Simulation summary

## Ru(0001) with one hcp-bound O atom per four top-layer Ru atoms (2×2 periodicity), surface Ru atom (bonded to O and 9 Ru, and to Ti of the adsorbate; 1.2 Å below the adsorbate-free surface's top heavy atom) beside reacted TiI4 (split into ITi (on O and Ru) and 3 × I (on Ru)), areal coverage of 0.99 per square nanometer
PBEsol ΔSCF on r2SCAN+rVV10 geometries results
remark: its lab check passed, but had no case like this; other products may be lower
core-level Ru 3d5/2 binding energy (from the Fermi level, calibrated to one measured line): 279.90 eV
core-level Ru 3d5/2 binding-energy shift (relative to the substrate's own line): -0.10 eV

## clean RuAl(110) surface, surface Ru atom (bonded to H, 6 Al and 4 Ru; level with the adsorbate-free surface's top heavy atom; one of 2 alike) beside reacted HBr (split into Br (on Al and Ru) and H (on Ru)), areal coverage of 1.00 per square nanometer
PBEsol ΔSCF on r2SCAN+rVV10 geometries results
remark: its lab check passed, but had no case like this; its calibration, in a metal, may not carry over; other products may be lower
core-level Ru 3d5/2 binding energy (from the Fermi level, calibrated to one measured line): 278.63 eV